First-principles data

* triclinic C<sub>11</sub>H<sub>10</sub>AgF<sub>3</sub>N<sub>6</sub>O<sub>3</sub>S (P-1): r2SCAN+rVV10 electrons per atom (filled shells, Ag 4d) 9.9, band centre from the valence band top (filled shells, Ag 4d) -1.31 eV, electrons per atom (filled shells, C 2p) 2.7, band centre from the valence band top (filled shells, C 2p) -5.30 eV, electrons per atom (filled shells, O 2p) 4.8, band centre from the valence band top (filled shells, O 2p) -3.52 eV
* monoclinic Sc<sub>2</sub>V<sub>4</sub>Ga<sub>3</sub>N<sub>3</sub> (C2/c): r2SCAN meta-GGA electrons per atom (filled shells, Sc 3d) 1.7, band centre from the Fermi level (filled shells, Sc 3d) -2.78 eV, electrons per atom (filled shells, V 3d) 3.7, band centre from the Fermi level (filled shells, V 3d) -2.33 eV, electrons per atom (filled shells, Ga 4s) 1.1, band centre from the Fermi level (filled shells, Ga 4s) -7.07 eV
* NaVOF4 (P21/c): r2SCAN meta-GGA electrons per atom (filled shells, V 3d) 2.7, band centre from the valence band top (filled shells, V 3d) -2.82 eV, electrons per atom (filled shells, O 2p) 4.4, band centre from the valence band top (filled shells, O 2p) -1.13 eV, electrons per atom (filled shells, F 2p) 5.6, band centre from the valence band top (filled shells, F 2p) -1.88 eV
* Ti4Ni3Ga (R-3m): r2SCAN meta-GGA electrons per atom (filled shells, Ti 3d) 2.9, band centre from the Fermi level (filled shells, Ti 3d) -1.98 eV, electrons per atom (filled shells, Ni 3d) 8.8, band centre from the Fermi level (filled shells, Ni 3d) -2.38 eV, electrons per atom (filled shells, Ga 4s) 1.2, band centre from the Fermi level (filled shells, Ga 4s) -7.26 eV
* orthorhombic Ba<sub>2</sub>YBi<sub>2</sub> (Ibam): r2SCAN+rVV10 electrons per atom (filled shells, Ba 5p) 6.0, band centre from the Fermi level (filled shells, Ba 5p) -14.83 eV, electrons per atom (filled shells, Y 4d) 2.1, electrons per atom (filled shells, Bi 6s) 1.7, band centre from the Fermi level (filled shells, Bi 6s) -10.95 eV, electrons per atom (filled shells, Bi 6p) 4.5
* cubic TaNbW<sub>2</sub> (F-43m): r2SCAN meta-GGA electrons per atom (filled shells, Ta 5d) 4.0, band centre from the Fermi level (filled shells, Ta 5d) -2.02 eV, electrons per atom (filled shells, Nb 4d) 4.3, band centre from the Fermi level (filled shells, Nb 4d) -2.07 eV, electrons per atom (filled shells, W 5d) 4.9, band centre from the Fermi level (filled shells, W 5d) -2.23 eV
* tetragonal Zr<sub>2</sub>Zn<sub>2</sub>Al (P4/mbm): r2SCAN meta-GGA electrons per atom (filled shells, Zr 4d) 3.3, band centre from the Fermi level (filled shells, Zr 4d) -1.82 eV, electrons per atom (filled shells, Zn 3d) 9.9, band centre from the Fermi level (filled shells, Zn 3d) -7.54 eV, electrons per atom (filled shells, Al 3p) 2.9, band centre from the Fermi level (filled shells, Al 3p) -2.76 eV
* CaMnNiAs2 (I-4m2): r2SCAN meta-GGA electrons per atom (filled shells, Mn 3d) 5.7, band centre from the Fermi level (filled shells, Mn 3d) -3.05 eV, electrons per atom (filled shells, Ni 3d) 8.9, band centre from the Fermi level (filled shells, Ni 3d) -1.75 eV, electrons per atom (filled shells, As 4s) 1.7, band centre from the Fermi level (filled shells, As 4s) -11.63 eV
* monoclinic Y<sub>2</sub>CoZn<sub>2</sub> (C2/m): r2SCAN meta-GGA electrons per atom (filled shells, Y 4d) 2.4, band centre from the Fermi level (filled shells, Y 4d) -1.76 eV, electrons per atom (filled shells, Co 3d) 7.9, band centre from the Fermi level (filled shells, Co 3d) -1.89 eV, electrons per atom (filled shells, Zn 3d) 9.9, band centre from the Fermi level (filled shells, Zn 3d) -7.26 eV
* Ni3B7O13Cl (F-43c): r2SCAN+U electrons per atom (filled shells, Cl 3p) 5.7, band centre from the valence band top (filled shells, Cl 3p) -1.10 eV
* tetragonal Ba<sub>3</sub>Ir<sub>4</sub>Sn<sub>16</sub> (I4/mmm): r2SCAN meta-GGA electrons per atom (filled shells, Ba 5p) 6.0, band centre from the Fermi level (filled shells, Ba 5p) -14.21 eV, electrons per atom (filled shells, Ir 5d) 8.2, band centre from the Fermi level (filled shells, Ir 5d) -2.76 eV, electrons per atom (filled shells, Sn 5s) 1.5, band centre from the Fermi level (filled shells, Sn 5s) -7.33 eV
* hexagonal Pd<sub>2</sub>AgAu<sub>3</sub>In<sub>3</sub> (P-62m): r2SCAN meta-GGA electrons per atom (filled shells, In 5s) 1.1, band centre from the Fermi level (filled shells, In 5s) -6.35 eV, electrons per atom (filled shells, In 5p) 2.3, band centre from the Fermi level (filled shells, In 5p) -3.90 eV
* trigonal In<sub>2</sub>Ga<sub>6</sub>Sn (P-3m1): r2SCAN meta-GGA electrons per atom (filled shells, Ga 4p) 1.9, band centre from the Fermi level (filled shells, Ga 4p) -3.95 eV, electrons per atom (filled shells, Sn 5s) 1.3, band centre from the Fermi level (filled shells, Sn 5s) -6.91 eV, electrons per atom (filled shells, Sn 5p) 2.4, band centre from the Fermi level (filled shells, Sn 5p) -3.37 eV
* orthorhombic FeF<sub>2</sub> (Pbcn): r2SCAN+U electrons per atom (filled shells, Fe 3d) 6.1, band centre from the valence band top (filled shells, Fe 3d) -3.35 eV, electrons per atom (filled shells, F 2p) 5.7, band centre from the valence band top (filled shells, F 2p) -5.49 eV
* orthorhombic Cs<sub>3</sub>InCl<sub>4</sub> (Cmcm): r2SCAN+rVV10 electrons per atom (filled shells, Cs 5p) 6.0, band centre from the valence band top (filled shells, Cs 5p) -7.59 eV, electrons per atom (filled shells, In 5s) 1.8, band centre from the valence band top (filled shells, In 5s) -2.33 eV, electrons per atom (filled shells, In 5p) 1.0, electrons per atom (filled shells, Cl 3p) 5.7
* triclinic TlNbH<sub>2</sub>Cl<sub>8</sub> (P-1): r2SCAN+rVV10 electrons per atom (filled shells, Cl 3p) 5.3, band centre from the valence band top (filled shells, Cl 3p) -1.70 eV
* Tl2ThBr4Cl2 (C2/m): r2SCAN+rVV10 electrons per atom (filled shells, Tl 6s) 2.0, band centre from the valence band top (filled shells, Tl 6s) -3.06 eV, electrons per atom (filled shells, Tl 6p) 0.7, electrons per atom (filled shells, Th 6d) 2.1, electrons per atom (filled shells, Th 5f) 0.6, band centre from the valence band top (filled shells, Th 5f) -0.87 eV
* rhombohedral Na<sub>2</sub>CaGeCl<sub>6</sub> (R3): r2SCAN+rVV10 electrons per atom (filled shells, Ge 4s) 2.0, band centre from the valence band top (filled shells, Ge 4s) -5.38 eV, electrons per atom (filled shells, Ge 4p) 1.4, electrons per atom (filled shells, Cl 3p) 5.6, band centre from the valence band top (filled shells, Cl 3p) -2.11 eV
* hexagonal Nb<sub>3</sub>AsTe<sub>3</sub> (P6<sub>3</sub>/m): r2SCAN meta-GGA electrons per atom (filled shells, Nb 4d) 4.4, band centre from the Fermi level (filled shells, Nb 4d) -2.58 eV, electrons per atom (filled shells, As 4s) 1.5, band centre from the Fermi level (filled shells, As 4s) -11.70 eV, electrons per atom (filled shells, As 4p) 3.6, band centre from the Fermi level (filled shells, As 4p) -3.86 eV
* tetragonal Rb<sub>4</sub>Cd<sub>3</sub>F<sub>10</sub> (I4/mmm): r2SCAN meta-GGA electrons per atom (filled shells, Rb 4p) 6.0, band centre from the valence band top (filled shells, Rb 4p) -8.16 eV, electrons per atom (filled shells, Cd 4d) 9.9, band centre from the valence band top (filled shells, Cd 4d) -5.19 eV, electrons per atom (filled shells, F 2p) 5.8, band centre from the valence band top (filled shells, F 2p) -1.90 eV
* orthorhombic CuVO<sub>4</sub> (Imma): r2SCAN+rVV10 electrons per atom (filled shells, Cu 3d) 9.0, band centre from the valence band top (filled shells, Cu 3d) -3.00 eV, electrons per atom (filled shells, V 3d) 2.9, band centre from the valence band top (filled shells, V 3d) -3.79 eV, electrons per atom (filled shells, O 2p) 4.8, band centre from the valence band top (filled shells, O 2p) -3.19 eV
* monoclinic CoTi<sub>2</sub>O<sub>2</sub>(PO<sub>4</sub>)<sub>2</sub> (P2<sub>1</sub>/c): r2SCAN+U electrons per atom (filled shells, Co 3d) 7.2, band centre from the valence band top (filled shells, Co 3d) -2.25 eV, electrons per atom (filled shells, Ti 3d) 1.9, band centre from the valence band top (filled shells, Ti 3d) -3.69 eV, electrons per atom (filled shells, P 3p) 1.0, band centre from the valence band top (filled shells, P 3p) -5.93 eV
* tetragonal La<sub>2</sub>AgZn<sub>4</sub>Si<sub>3</sub> (P-4m2): r2SCAN meta-GGA electrons per atom (filled shells, La 5d) 2.5, band centre from the Fermi level (filled shells, La 5d) -2.80 eV, electrons per atom (filled shells, La 4f) 0.2, band centre from the Fermi level (filled shells, La 4f) -2.03 eV, electrons per atom (filled shells, Ag 4d) 9.8, band centre from the Fermi level (filled shells, Ag 4d) -5.35 eV
* LiYbW2O8 (P2/c): r2SCAN meta-GGA electrons per atom (filled shells, O 2p) 4.8, band centre from the valence band top (filled shells, O 2p) -2.43 eV
* tetragonal LiBaIn (I4/mmm): r2SCAN meta-GGA electrons per atom (filled shells, Ba 5p) 6.0, band centre from the Fermi level (filled shells, Ba 5p) -14.45 eV, electrons per atom (filled shells, In 5s) 1.5, band centre from the Fermi level (filled shells, In 5s) -5.08 eV, electrons per atom (filled shells, In 5p) 3.2, band centre from the Fermi level (filled shells, In 5p) -1.11 eV
* triclinic AgGaIBr<sub>3</sub> (P1): r2SCAN+rVV10 electrons per atom (filled shells, Ag 4d) 9.9, band centre from the valence band top (filled shells, Ag 4d) -2.04 eV, electrons per atom (filled shells, Ga 4s) 1.0, band centre from the valence band top (filled shells, Ga 4s) -7.33 eV, electrons per atom (filled shells, Ga 4p) 1.7, electrons per atom (filled shells, I 5p) 5.2
* trigonal Cs<sub>3</sub>KAu<sub>6</sub>S<sub>5</sub> (P31m): r2SCAN+rVV10 electrons per atom (filled shells, S 3p) 4.8, band centre from the valence band top (filled shells, S 3p) -2.60 eV
* monoclinic La<sub>8</sub>Co<sub>2</sub>Ir (C2/m): r2SCAN meta-GGA electrons per atom (filled shells, La 5d) 2.2, band centre from the Fermi level (filled shells, La 5d) -1.46 eV, electrons per atom (filled shells, La 4f) 0.2, band centre from the Fermi level (filled shells, La 4f) -1.43 eV, electrons per atom (filled shells, Co 3d) 7.9, band centre from the Fermi level (filled shells, Co 3d) -1.50 eV
* orthorhombic BaCu<sub>2</sub>Zn<sub>5</sub> (Immm): r2SCAN meta-GGA electrons per atom (filled shells, Ba 5p) 6.0, band centre from the Fermi level (filled shells, Ba 5p) -13.42 eV, electrons per atom (filled shells, Cu 3d) 9.8, band centre from the Fermi level (filled shells, Cu 3d) -3.29 eV, electrons per atom (filled shells, Zn 3d) 10, band centre from the Fermi level (filled shells, Zn 3d) -7.34 eV
* trigonal K<sub>2</sub>Ge<sub>4</sub>O<sub>7</sub> (P-3m1): r2SCAN meta-GGA electrons per atom (filled shells, O 2p) 5.0, band centre from the valence band top (filled shells, O 2p) -3.47 eV
* hexagonal Nb<sub>2</sub>CoAl<sub>3</sub> (P6<sub>3</sub>/mmc): r2SCAN meta-GGA electrons per atom (filled shells, Nb 4d) 4.3, band centre from the Fermi level (filled shells, Nb 4d) -1.89 eV, electrons per atom (filled shells, Co 3d) 7.9, band centre from the Fermi level (filled shells, Co 3d) -1.93 eV, electrons per atom (filled shells, Al 3p) 2.3, band centre from the Fermi level (filled shells, Al 3p) -3.56 eV
* orthorhombic BaCu<sub>2</sub>Te<sub>2</sub> (Pnma): r2SCAN+rVV10 electrons per atom (filled shells, Ba 5p) 6.0, band centre from the valence band top (filled shells, Ba 5p) -14.05 eV, electrons per atom (filled shells, Cu 3d) 9.9, band centre from the valence band top (filled shells, Cu 3d) -2.71 eV, electrons per atom (filled shells, Te 5s) 1.8, band centre from the valence band top (filled shells, Te 5s) -11.78 eV